According to DFT (r2SCAN), InP (F-43m) at 6.25% Si occupancy of the In site (1.2×10²¹ Si atoms per cm³) (periodic dopants (q = 0), undoped r2SCAN+rVV10 cell) (remark: not checked against measurements) has a change from spin-orbit coupling in the Fermi level's depth in the band (undoped host with as many electrons in rigid bands) of -0.002 eV.

At the DFT (r2SCAN) level, P6_3mc GaN with a substitutional Sn_Ga concentration of 9.2×10²⁰ cm⁻³ (2.08% of Ga sites) (neutral dopants on a regular lattice, r2SCAN cell of the dopant-free crystal) (remark: not checked against measurements) shows a change from spin-orbit coupling in the Fermi level's depth in the band (undoped host with as many electrons in rigid bands) of 0.000 eV.

According to DFT (r2SCAN), heavily zirconium-doped In2O3 (Ia-3) with 6.25% indium-site substitution (1.9×10²¹ cm⁻³) (periodic array of neutral dopants, site beside 6 O, at the undoped r2SCAN lattice, site symmetry 2) (remark: not checked against measurements; another form is close in energy, and other methods may prefer it) has a change from spin-orbit coupling in the Fermi level's depth in the band (undoped host with as many electrons in rigid bands) of -0.002 eV.

At the r²SCAN on r²SCAN+rVV10 geometries level, 2H-phase WS2 (P63/mmc) with 2.08% N-for-S substitution (dopant concentration 7.7×10²⁰ cm⁻³) (layered bulk crystal, periodically repeated neutral dopants, lattice parameters fixed at the undoped r2SCAN+rVV10 values) (remark: not checked against measurements) shows a change from spin-orbit coupling in the Fermi level's depth in the band (undoped host with as many holes in rigid bands) of -0.001 eV.

According to DFT (r2SCAN), β-Ga2O3 (C2/m) with substitutional Hf_Ga at a concentration of 3.2×10²¹ cm⁻³ (8.33% of Ga sites) (periodic array of neutral dopants, site beside 6 O, at the undoped r2SCAN lattice) (remark: not checked against measurements) has a change from spin-orbit coupling in the Fermi level's depth in the band (undoped host with as many electrons in rigid bands) of 0.000 eV.

According to DFT (r2SCAN), Ge (Fd-3m) with B on 0.781% of the Ge sites (3.4×10²⁰ cm⁻³) (periodic array of neutral dopants, at the undoped r2SCAN lattice, conduction band edge taken at L) (remark: not checked against measurements) has a change from spin-orbit coupling in the Fermi level's depth in the band (undoped host with as many holes in rigid bands) of 0.088 eV.

At the DFT (r2SCAN) level, ZnO (hexagonal, P63mc) with 6.25% Y occupancy on the Zn site (2.6×10²¹ cm⁻³) (neutral dopants on a regular lattice, r2SCAN cell of the dopant-free crystal) (remark: not checked against measurements) shows a change from spin-orbit coupling in the Fermi level's depth in the band (undoped host with as many electrons in rigid bands) of 0.000 eV.

According to DFT (r2SCAN), Ga-doped Si (Fd-3m, 2.3×10²⁰ cm⁻³, 0.463 at.% substitutional Ga) (neutral dopants on a regular lattice, r2SCAN cell of the dopant-free crystal) (remark: not checked against measurements) has a change from spin-orbit coupling in the Fermi level's depth in the band (undoped host with as many holes in rigid bands) of 0.015 eV.

At the DFT (r2SCAN) level, In2O3 (Ia-3) with Cl on 2.08% of the O sites (9.5×10²⁰ cm⁻³) (periodic array of neutral dopants, at the undoped r2SCAN lattice) (remark: not checked against measurements) shows a change from spin-orbit coupling in the Fermi level's depth in the band (undoped host with as many electrons in rigid bands) of -0.001 eV.

At the DFT (r2SCAN) level, In2O3 (Ia-3) with Ge on 6.25% of the In sites (1.9×10²¹ cm⁻³) (periodic array of neutral dopants, site beside 6 O, at the undoped r2SCAN lattice, site symmetry -3) (remark: not checked against measurements; another form is close in energy, and other methods may prefer it) shows a change from spin-orbit coupling in the Fermi level's depth in the band (undoped host with as many electrons in rigid bands) of -0.002 eV.

At the DFT (r2SCAN) level, P6_3mc ZnO with a substitutional Zr_Zn concentration of 8.8×10²⁰ cm⁻³ (2.08% of Zn sites) (neutral dopants on a regular lattice, r2SCAN cell of the dopant-free crystal) (remark: not checked against measurements) shows a change from spin-orbit coupling in the Fermi level's depth in the band (undoped host with as many electrons in rigid bands) of 0.000 eV.

According to DFT (r2SCAN), Tl-doped Si (Fd-3m, 7.7×10²⁰ cm⁻³, 1.56 at.% substitutional Tl) (neutral dopants on a regular lattice, r2SCAN cell of the dopant-free crystal) (remark: not checked against measurements) has a change from spin-orbit coupling in the Fermi level's depth in the band (undoped host with as many holes in rigid bands) of 0.015 eV.

At the DFT (r2SCAN) level, InAs (F-43m) with Ge on 3.12% of the As sites (5.6×10²⁰ cm⁻³) (periodic array of neutral dopants, at the undoped r2SCAN+rVV10 lattice) (remark: not checked against measurements) shows a change from spin-orbit coupling in the Fermi level's depth in the band (undoped host with as many holes in rigid bands) of 0.095 eV.

According to DFT (r2SCAN), P42/mnm SnO2 with [P_Sn] = 1.1×10²¹ cm⁻³ (4.17% of Sn sites) (neutral dopants on a regular lattice, r2SCAN cell of the dopant-free crystal) (remark: not checked against measurements) has a change from spin-orbit coupling in the Fermi level's depth in the band (undoped host with as many electrons in rigid bands) of -0.001 eV.

At the DFT (r2SCAN) level, As-doped Ge (Fd-3m, 3.4×10²⁰ cm⁻³, 0.781 at.% substitutional As) (periodic array of neutral dopants, at the undoped r2SCAN lattice, conduction band edge taken at L) (remark: not checked against measurements) shows a change from spin-orbit coupling in the Fermi level's depth in the band (undoped host with as many electrons in rigid bands) of 0.000 eV.

According to r²SCAN on r²SCAN+rVV10 geometries, 2H-phase WS2 (P63/mmc) with 2.08% Cl-for-S substitution (dopant concentration 7.7×10²⁰ cm⁻³) (layered bulk crystal, periodically repeated neutral dopants, lattice parameters fixed at the undoped r2SCAN+rVV10 values) (remark: not checked against measurements) has a change from spin-orbit coupling in the Fermi level's depth in the band (undoped host with as many electrons in rigid bands) of -0.007 eV.

At the r²SCAN on r²SCAN+rVV10 geometries level, 2H-WS2 (P63/mmc) with Ta on 4.17% of the W sites (7.7×10²⁰ cm⁻³) (bulk layered crystal, periodic array of neutral dopants, at the undoped r2SCAN+rVV10 lattice) (remark: not checked against measurements) shows a change from spin-orbit coupling in the Fermi level's depth in the band (undoped host with as many holes in rigid bands) of -0.001 eV.

According to r²SCAN on r²SCAN+rVV10 geometries, 2H-phase MoS2 (P63/mmc) with 2.08% P-for-S substitution (dopant concentration 7.7×10²⁰ cm⁻³) (layered bulk crystal, periodically repeated neutral dopants, lattice parameters fixed at the undoped r2SCAN+rVV10 values) (remark: not checked against measurements) has a change from spin-orbit coupling in the Fermi level's depth in the band (undoped host with as many holes in rigid bands) of 0.000 eV.

At the DFT (r2SCAN) level, heavily tellurium-doped 3C-SiC (F-43m, doping concentration 3.0×10²¹ cm⁻³, 6.25% C-site substitution) (neutral dopants on a regular lattice, r2SCAN cell of the dopant-free crystal) (remark: not checked against measurements) shows a change from spin-orbit coupling in the Fermi level's depth in the band (undoped host with as many electrons in rigid bands) of 0.000 eV.

According to DFT (r2SCAN), GaAs (F-43m) with Si on 6.25% of the As sites (1.4×10²¹ cm⁻³) (periodic array of neutral dopants, at the undoped r2SCAN lattice) (remark: not checked against measurements) has a change from spin-orbit coupling in the Fermi level's depth in the band (undoped host with as many holes in rigid bands) of 0.102 eV.

At the DFT (r2SCAN) level, SiGe (space group F-43m) doped with 3.7×10²⁰ cm⁻³ Al occupying 1.56% of the Ge sublattice (ordered alloy, neutral dopants in a periodic supercell, undoped r2SCAN lattice parameters) (remark: not checked against measurements) shows a change from spin-orbit coupling in the Fermi level's depth in the band (undoped host with as many holes in rigid bands) of 0.053 eV.

At the r²SCAN on r²SCAN+rVV10 geometries level, 2H-phase MoSe2 (P63/mmc) with 2% Re-for-Mo substitution (dopant concentration 3.2×10²⁰ cm⁻³) (layered bulk crystal, periodically repeated neutral dopants, lattice parameters fixed at the undoped r2SCAN+rVV10 values) (remark: not checked against measurements) shows a change from spin-orbit coupling in the Fermi level's depth in the band (undoped host with as many electrons in rigid bands) of 0.000 eV.

According to DFT (r2SCAN), β-Ga2O3 (C2/m) with F on 1.67% of the O sites (9.5×10²⁰ cm⁻³) (periodic array of neutral dopants, site beside 3 Ga (1 of them tetrahedral), at the undoped r2SCAN lattice, site symmetry m) (remark: not checked against measurements; another form is close in energy, and other methods may prefer it) has a change from spin-orbit coupling in the Fermi level's depth in the band (undoped host with as many electrons in rigid bands) of 0.000 eV.

At the DFT (r2SCAN) level, 3C-SiC:Bi (F-43m, 0.926% of C sites, [Bi] = 4.5×10²⁰ cm⁻³) (neutral dopants on a regular lattice, r2SCAN cell of the dopant-free crystal) (remark: not checked against measurements) shows a change from spin-orbit coupling in the Fermi level's depth in the band (undoped host with as many electrons in rigid bands) of -0.001 eV.